Simulation summary

compound, system, method, remark, N↑ − N↓ in the atom's Voronoi cell [electrons]
diamond cubic silicon, "aluminum–zinc complex (AlSi–ZnSi), charge 0, spin 1/2, about Cs symmetry, nucleus: Si with 4 Si at 2.35 to 2.36 Å, 2.35 Å from the atom with the most spin, mean of 2 alike", PBEsol on HSE06 geometries, the cell is far too small for this state, 0.021